DFT results

* hexagonal Zr5Si3(10-10)/cubic MgSe(100) stack: r2SCAN+rVV10 d_min (film–substrate) 2.87 angstrom, dipole potential step across the interface 0.61 eV
* orthorhombic Cu2SnTe3(101)/trigonal Rb2PtC2(10-10) stack: r2SCAN+rVV10 d_min (film–substrate) 2.70 angstrom, dipole potential step across the interface 2.53 eV
* cubic SrTl(110)/cubic Ca3BiN(110) stack: r2SCAN+rVV10 d_min (film–substrate) 2.46 angstrom, dipole potential step across the interface 1.38 eV
* cubic CoSi(111)/rhombohedral SmSI(0001) stack: r2SCAN+rVV10 d_min (film–substrate) 2.64 angstrom, dipole potential step across the interface 1.14 eV